Computed values

| Compound | Symmetry | System | Method | Substitution energy [eV] |
|---|---|---|---|---|
| Zr6AlTe2 | P31m | P substituting for Te, 1 in 6 | DFT (PBEsol) | -1.1 |